Q: What does DFT-LDA give for ZrTiGeSi3(100) (No. 5) (8.7 Å film) (remark: doubtful: it includes the strain energy of another functional's geometry)?
A: The surface energy σ is 1.74 J/m^2.

Q: What does r2SCAN meta-GGA give for a neutral vacancy on the In sublattice in Pt5InGe (No. 123) (28-atom cell)?
A: The average outward relaxation of the first-neighbor shell around the defect is -0.064 angstrom and the displacement d_max of the most displaced host atom is 0.083 angstrom.

Task: estimate the HISS result for YNbSn(100) (No. 129) (10.4 Å film).
Answer: workfunction 3.84 eV

Task: estimate the r2SCAN meta-GGA result for Mg8AuAl2(001) (No. 71) (14.3 Å film).
Answer: surface energy σ 0.75 J/m^2

Task: estimate the BEEF-vdW result for a neutral vacancy on the Ge sublattice (site 3 of 3) in FeGe3 (No. 2) (32-atom cell).
Answer: calculated energy gap between occupied and unoccupied states 0.000 eV

Task: estimate the SevenNet-0 (machine-learned potential) result for Sn on the Ge site in BaPdSiGe2 (No. 107) (1 in 10).
Answer: substitution energy E_sub 0.03 eV

Task: estimate the HSE06 hybrid DFT result for a neutral O self-interstitial in Fe2P2O7 (No. 14) (44-atom cell).
Answer: calculated energy gap between occupied and unoccupied states 1.060 eV, net spin magnetization integrated over the cell 34 μ_B and maximum local spin moment 4.116 μ_B

Task: estimate the HSE06 hybrid DFT result for Fe6PtPdNi2(110) (No. 99) (3.7 Å film).
Answer: magnetization M 2.16 μ_B/atom